Simulation summary

Al-terminated θ-CuAl₂(001)/N-terminated TaN(0001) (WC type) coincidence interface with Si on the Cu site (energetically preferred site, 1.08 nm² of interface per solute atom, 3:15 surface cells matched at 15°, mismatch strain of 0.1% and -3.7% taken up by TaN) was studied in r2SCAN (remark: an idealized interface, with no sites tried inside the TaN), where its closest Si-Cu separation at the solute atom equals 2.36 Å, its closest Si-Al separation at the solute atom equals 2.54 Å and its V_Vor(Si solute) equals 14.1 Å3.